First-principles data

monoclinic Hf$_{2}$CN in P2/m, #10 by TPSS (remark: doubtful: it includes the strain energy of another functional's geometry) => total-energy difference E − E(ordered Pm) -6.317 meV per atom
orthorhombic CaPbZrTiO$_{6}$ in Aem2, #39 by LDA+U (remark: doubtful: it includes the strain energy of another functional's geometry) => total-energy difference E − E(ordered Pm) -3.544 meV per atom
GaAlN2 in Cm by SevenNet-0+D3(BJ) (machine-learned potential) => total-energy difference E − E(ordered Pm) -5.528 meV per atom
monoclinic ordered PbS$_{0.375}$Se$_{0.625}$ in P2/m, #10 by DFT (r2SCAN) => total-energy difference E − E(ordered Pm) -1.833 meV per atom
triclinic ordered Mg$_{0.25}$Zn$_{0.75}$O in P1, #1, Cm chemical order, 42% hetero-pairs by DFT-PBE => total-energy difference E − E(ordered Pm) -0.046 meV per atom
orthorhombic AlInGa2P3As in Imm2 by DFT-PBEsol => total-energy difference E − E(ordered Pm) -0.252 meV per atom
monoclinic ordered InSe$_{0.5}$S$_{0.5}$ in C2/m, #12 by rev-vdW-DF2 => total-energy difference E − E(ordered Pm) 2.370 meV per atom
monoclinic ordered PtS$_{0.5}$Se$_{1.5}$ in C2/m, #12 by PW91 (remark: doubtful: it includes the strain energy of another functional's geometry) => total-energy difference E − E(ordered Pm) -2.533 meV per atom
orthorhombic ordered CdS$_{0.5}$Se$_{0.5}$ in Pmc2$_{1}$, #26, Pmc21 chemical order, 67% hetero-pairs by DFT-PBE => total-energy difference E − E(ordered Pm) -0.963 meV per atom
InAlAsSb in Pmm2 by DFT-PBEsol => total-energy difference E − E(ordered Pm) -5.085 meV per atom
orthorhombic ordered Mg$_{0.5}$Zn$_{0.5}$O in Pmn2$_{1}$, #31 by hybrid DFT (HSE06) (remark: doubtful: it includes the strain energy of another functional's geometry) => total-energy difference E − E(ordered Pm) -1.495 meV per atom
TaSbO5 in P1, P1 order with 67% unlike pairs by DFT-PBE (remark: doubtful: it includes the strain energy of another functional's geometry) => total-energy difference E − E(ordered Pm) -14.14 meV per atom